Simulation summary

r2SCAN meta-GGA run on BaCaGaGe in #38 finished: nearest neighbours (Ga–Ge) = 2.61 Å, nearest neighbours (Ca–Ge) = 3.16 Å, nearest neighbours (Ba–Ge) = 3.37 Å
r2SCAN meta-GGA run on AgBi2RuO8 in Cmmm finished: nearest neighbours (Ru–O) = 1.94 Å, nearest neighbours (Ag–O) = 2.04 Å, nearest neighbours (Bi–O) = 2.14 Å
r2SCAN meta-GGA run on CaLaPd2Ga2 in #164 finished: nearest neighbours (Pd–Ga) = 2.56 Å, nearest neighbours (Ca–Ga) = 3.15 Å, nearest neighbours (La–Pd) = 3.25 Å
r2SCAN meta-GGA run on AgSb2O6 in C2/m finished: nearest neighbours (Sb–O) = 1.98 Å, nearest neighbours (Ag–O) = 2.14 Å
r2SCAN meta-GGA run on URh2Zn20 in #227 finished: nearest neighbours (Rh–Zn) = 2.50 Å, nearest neighbours (Zn–Zn) = 2.60 Å, nearest neighbours (U–Zn) = 3.05 Å
r2SCAN meta-GGA run on Mn3FeS4 in #215 finished: nearest neighbours (Fe–S) = 2.33 Å, nearest neighbours (Mn–S) = 2.40 Å
r2SCAN+rVV10 run on LaGaBr4 in #12 finished: nearest neighbours (La–Br) = 2.89 Å, nearest neighbours (Ga–Br) = 3.10 Å
r2SCAN meta-GGA run on La2Ir7 in #166 finished: nearest neighbours (Ir–Ir) = 2.61 Å, nearest neighbours (La–Ir) = 3.09 Å
r2SCAN meta-GGA run on ZrCoZn5 in #123 finished: nearest neighbours (Co–Zn) = 2.45 Å, nearest neighbours (Zn–Zn) = 2.60 Å, nearest neighbours (Zr–Zn) = 2.81 Å
r2SCAN meta-GGA run on Hf2AuZn2 in #127 finished: nearest neighbours (Zn–Zn) = 2.43 Å, nearest neighbours (Au–Zn) = 2.61 Å, nearest neighbours (Hf–Zn) = 2.74 Å
r2SCAN meta-GGA run on LaZn3 in R-3m finished: nearest neighbours (Zn–Zn) = 2.61 Å, nearest neighbours (La–Zn) = 3.19 Å
r2SCAN meta-GGA run on TaRhPd in I4mm finished: nearest neighbours (Ta–Rh) = 2.65 Å, nearest neighbours (Ta–Pd) = 2.74 Å
r2SCAN+rVV10 run on C7H9N3O in #14 finished: nearest neighbours (H–N) = 1.01 Å, nearest neighbours (C–H) = 1.08 Å, nearest neighbours (C–O) = 1.25 Å, nearest neighbours (C–N) = 1.35 Å, nearest neighbours (C–C) = 1.38 Å
r2SCAN meta-GGA run on Ba2Cu3AgAs4 in #115 finished: nearest neighbours (Cu–As) = 2.53 Å, nearest neighbours (Ag–As) = 2.66 Å, nearest neighbours (Ba–As) = 3.38 Å
r2SCAN meta-GGA run on ZrNi5B2 in #71 finished: nearest neighbours (Ni–B) = 2.01 Å, nearest neighbours (Zr–B) = 2.65 Å
r2SCAN meta-GGA run on Y3ScSn2C in Immm finished: nearest neighbours (Sc–C) = 2.28 Å, nearest neighbours (Y–C) = 2.38 Å, nearest neighbours (Y–Sn) = 3.18 Å
r2SCAN+rVV10 run on C13H9CoN5O5 in #15 finished: nearest neighbours (C–H) = 1.07 Å, nearest neighbours (O–N) = 1.23 Å, nearest neighbours (C–O) = 1.26 Å, nearest neighbours (C–N) = 1.32 Å, nearest neighbours (C–C) = 1.36 Å, nearest neighbours (Co–O) = 2.05 Å
r2SCAN+U+rVV10 run on GeV2I6 in #12 finished: nearest neighbours (V–I) = 2.87 Å, nearest neighbours (Ge–I) = 2.98 Å
r2SCAN meta-GGA run on Ru2HfAl in P4/mmm finished: nearest neighbours (Ru–Al) = 2.65 Å, nearest neighbours (Ru–Hf) = 2.75 Å
r2SCAN+rVV10 run on K3Na3CdCl8 in R-3m finished: nearest neighbours (Cd–Cl) = 2.66 Å, nearest neighbours (Na–Cl) = 2.81 Å, nearest neighbours (K–Cl) = 3.07 Å
r2SCAN+rVV10 run on Ni2IrTe6 in #162 finished: nearest neighbours (Ni–Te) = 2.58 Å, nearest neighbours (Ir–Te) = 2.64 Å
r2SCAN meta-GGA run on CeUCu2As2O2 in #99 finished: nearest neighbours (U–O) = 2.29 Å, nearest neighbours (Ce–O) = 2.39 Å, nearest neighbours (Cu–As) = 2.45 Å
r2SCAN meta-GGA run on AgAl4 in #139 finished: nearest neighbours (Al–Al) = 2.82 Å, nearest neighbours (Ag–Al) = 2.84 Å
r2SCAN meta-GGA run on Y2RhPt3In2 in #156 finished: nearest neighbours (Rh–In) = 2.72 Å, nearest neighbours (Pt–In) = 2.75 Å, nearest neighbours (Y–Pt) = 2.97 Å, nearest neighbours (Y–Rh) = 2.97 Å
r2SCAN+rVV10 run on La6NSe3S2 in #12 finished: nearest neighbours (La–N) = 2.68 Å, nearest neighbours (La–S) = 2.89 Å, nearest neighbours (La–Se) = 3.02 Å
r2SCAN+rVV10 run on K4AmP2S8 in Ibam finished: nearest neighbours (P–S) = 2.03 Å, nearest neighbours (Am–S) = 3.04 Å, nearest neighbours (K–S) = 3.07 Å
r2SCAN meta-GGA run on BaAu2Zn5 in #71 finished: nearest neighbours (Au–Zn) = 2.52 Å, nearest neighbours (Zn–Zn) = 2.60 Å, nearest neighbours (Ba–Au) = 3.39 Å
r2SCAN+U+rVV10 run on K3SrMn2Cl9 in #164 finished: nearest neighbours (Mn–Cl) = 2.47 Å, nearest neighbours (Sr–Cl) = 2.80 Å, nearest neighbours (K–Cl) = 3.29 Å
r2SCAN meta-GGA run on Ca3Zn2In in #65 finished: nearest neighbours (Ca–Zn) = 3.17 Å, nearest neighbours (Ca–In) = 3.22 Å
r2SCAN meta-GGA run on Li2Ag4P6O18·2H2O in #2 finished: nearest neighbours (H–O) = 0.98 Å, nearest neighbours (P–O) = 1.48 Å, nearest neighbours (Li–O) = 1.90 Å, nearest neighbours (Ag–O) = 2.31 Å
r2SCAN meta-GGA run on Pt12In3Ge in #123 finished: nearest neighbours (Pt–Ge) = 2.76 Å, nearest neighbours (Pt–Pt) = 2.76 Å, nearest neighbours (Pt–In) = 2.82 Å
r2SCAN meta-GGA run on Hf4IrSi in #124 finished: nearest neighbours (Ir–Ir) = 2.73 Å, nearest neighbours (Si–Si) = 2.73 Å, nearest neighbours (Hf–Ir) = 2.78 Å